When L11 PtPd (R-3m) is calculated with DFT (PBEsol), the basal-plane ρλ is 4.035 10⁻¹⁶ Ω m² and the c-axis resistivity–mean free path product is 4.383 10⁻¹⁶ Ω m².
When AgRhMg4 (P4/mmm) (at a pressure of 3 GPa) is calculated with hybrid DFT (HSE06), the lowest ω_opt(Γ) (< 0 if imaginary) is 72.27 cm-1.
We ran Stillinger-Weber (force field) on Hg5CdSe2Te4 (Cm) (at a pressure of 1 GPa) (remark: without LO-TO splitting) and found that its highest phonon wavenumber at q = 0 (without LO–TO splitting) is 231 cm-1.
When TiHfCSi (Pmn21) is calculated with DFT (PBEsol), the volume is 13.5 Å3/atom.